First-principles data

Formula & Symmetry & Method & Result \\
\hline
orthorhombic Rb2In4IClBr4 & No. 65 & mBEEF & formation energy -1.2 eV/atom \\
Mg3CdO4 & P-43m & DFT (r2SCAN) & density 4.023 g/cm³; mean distance to the nearest neighbour 2.009 Å; lattice constant a 4.686 Å; mean distance from the Cd site to its 4 nearest neighbours 2.179 Å \\
trigonal AgScMnCl6 & No. 149 & revPBE0 & volume 26 Å³/atom \\
Zn4SSe2Te & P4/mmm & DFT (r2SCAN) & calculated band gap 0.0 eV \\
Ti3InB4 & Pmmm & hybrid DFT (HSE06) & calculated band gap 0.0 eV \\
pyroxene-type BiGaO3 & - & DFT (r2SCAN) & formation energy -1.7 eV/atom \\
Ir2CuSn & Fm-3m & PET-OMat-S (machine-learned potential) & shear modulus (Hill average) 69.79 GPa; Young's modulus (Hill average) 188.0 GPa; elastic constant C11 259.7 GPa; elastic constant C12 176.7 GPa; elastic constant C44 98.91 GPa; Poisson's ratio (Hill average) 0.347 \\
Be2Zn3Se3TeS & Cm & PET-OMat-S (machine-learned potential) & formation energy -0.7 eV/atom \\